According to HSE06, barium selenite (space group P21/m) has a calculated direct band gap of 5.12 eV.

According to HSE06, NASICON sodium zirconium phosphate has a calculated direct band gap of 6.20 eV and a calculated band gap including spin-orbit coupling of 6.20 eV.

At the HSE06 level, the mercury aluminum selenide HgAl2Se4 (space group Fd-3m) shows a calculated direct band gap of 1.39 eV and a calculated band gap including spin-orbit coupling of 1.26 eV.

At the HSE06 level, thulium tantalate (space group P2/c) (remark: 4f levels left out) shows a calculated direct band gap of 6.10 eV and a calculated band gap including spin-orbit coupling of 5.65 eV.